Computed values

formula & space group & case & functional & remark & result \\
\hline
Ca$_2$Co$_3$O$_8$ & No. 12 & Fe substituting for Co (site 1 of 2), substitution level 1/6 & DFT-PBEsol & - & D(E) averaged from about 0.4 eV below to about 0.4 eV above E$_F$ 0.502 states/eV per atom; spin polarization ratio near the Fermi energy -69.08 %; total spin moment m$_s$ of the cell 7 μ_B; maximum site-projected spin moment 1.907 μ_B \\
CaRuRhC$_2$ & No. 119 & Mn substituting for Ru, substitution level 1/5 & r²SCAN-L & - & D(E) averaged from about 0.4 eV below to about 0.4 eV above E$_F$ 0.376 states/eV per atom \\
In3Al4P4Sb3 & R3m & neutral Al interstitial, 42-atom cell & DFT-PBEsol & - & D(E) averaged from about 0.4 eV below to about 0.4 eV above E$_F$ 0.192 states/eV per atom \\
Nb & - & substitutional Cr impurity, substitution level 1/32 & WC & - & D(E) averaged from about 0.4 eV below to about 0.4 eV above E$_F$ 1.411 states/eV per atom \\
RhPd$_7$ & No. 225 & Mn substituting for Rh, substitution level 1/4 & DFT-HSE06 & - & D(E) averaged from about 0.4 eV below to about 0.4 eV above E$_F$ 0.579 states/eV per atom; spin polarization ratio near the Fermi energy -72.90 %; total spin moment m$_s$ of the cell 12.14 μ_B; maximum site-projected spin moment 4.563 μ_B \\
TiSnPt$_2$Se$_8$ & No. 156 & neutral Sn antisite on the Pt site (site 1 of 2), periodic cell with 36 atoms & BEEF-vdW & - & D(E) averaged from about 0.4 eV below to about 0.4 eV above E$_F$ 0.227 states/eV per atom \\
Bi5S7 & C2/m & neutral Bi vacancy (site 1 of 3), 36-atom cell & DFT-HSE06 & - & D(E) averaged from about 0.4 eV below to about 0.4 eV above E$_F$ 0.001 states/eV per atom \\
Ni5Al & P-62m & Hg substituting for Al, 1 in 6 & WC & - & D(E) averaged from about 0.4 eV below to about 0.4 eV above E$_F$ 1.484 states/eV per atom; spin polarization ratio near the Fermi energy -22.48 %; total spin moment m$_s$ of the cell 5.994 μ_B; maximum site-projected spin moment 0.232 μ_B \\
NbNi$_5$ & No. 216 & neutral Nb vacancy, periodic cell with 24 atoms & DFT-HSE06 & - & D(E) averaged from about 0.4 eV below to about 0.4 eV above E$_F$ 0.599 states/eV per atom \\
NbVN2 & P-6m2 & Sn substituting for Nb (site 2 of 2), 1 in 12 & DFT-PBEsol & - & D(E) averaged from about 0.4 eV below to about 0.4 eV above E$_F$ 0.362 states/eV per atom \\
Pt2CuAl & Pmmm & - & DFT-HSE06 & - & D(E) averaged from about 0.4 eV below to about 0.4 eV above E$_F$ 0.192 states/eV per atom \\
Ca$_3$N & No. 193 & - & r²SCAN+rVV10 & - & D(E) averaged from about 0.4 eV below to about 0.4 eV above E$_F$ 0.481 states/eV per atom \\
PdNiIn$_2$ & No. 225 & - & DFT-r2SCAN & - & D(E) averaged from about 0.4 eV below to about 0.4 eV above E$_F$ 0.414 states/eV per atom \\
Zn$_4$RuO$_6$ & No. 167 & - & DFT-PBEsol & doubtful & D(E) averaged from about 0.4 eV below to about 0.4 eV above E$_F$ 0.308 states/eV per atom \\
Sc$_6$Ru$_5$Co & No. 71 & - & DFT-PBEsol & - & D(E) averaged from about 0.4 eV below to about 0.4 eV above E$_F$ 0.894 states/eV per atom \\
Hf$_5$Cu$_3$ & No. 123 & neutral Hf vacancy (site 3 of 3), periodic cell with 32 atoms & N12 & - & D(E) averaged from about 0.4 eV below to about 0.4 eV above E$_F$ 0.926 states/eV per atom \\